compound, space group, system, method, remark, result
15R-SiC, R3m, "neutral Si-on-C antisite (site 5 of 5), 40-atom cell, Si-rich", PBE, -, formation energy E_f 4.17 eV
L12 Ag3Au, -, "(111) slab, d_slab = 9.6 Å", PET-OMAD-S (machine-learned potential), -, E_surf 0.99 J m-2
ordered In0.5Ga0.5S0.5Se0.5, -, isolated sheet, LDA, doubtful, conduction band minimum below the vacuum level 4.54 eV
FePTe3, -, "neutral phosphorus monovacancy in a sheet, 30-atom simulation cell, with respect to the elemental phases", PBE, -, formation energy E_f 0.36 eV
Mo3Se5S, Cm, -, LDA, -, hole effective mass (harmonic mean over directions) 0.823 m_e
L12 NiPt3, Pm-3m, -, PBEsol, -, "near-Fermi-level density of states (DOS, window half-width ≈ 0.4 eV) 1.450 states/eV per atom; spin polarization near the Fermi level -28.67 %; highest spin magnetic moment among all atomic sites 0.687 Bohr magnetons"
ordered W0.25Mo0.75S1.25Se0.75, Pm, "substitutional chlorine impurity at the sulfur site (site 3 of 5), substituted fraction x = 1/10", r2SCAN+D3(BJ), -, a-axis lattice constant 5.577 Å; b 3.229 Å; lattice constant c 12.66 Å; average distance from the dopant site to its 3 nearest neighbors 2.533 Å; relative change in volume per atom 0.400 %
CFeO2Sr, P4/mmm, -, PET-OMat-S (machine-learned potential), -, bulk modulus K 111 GPa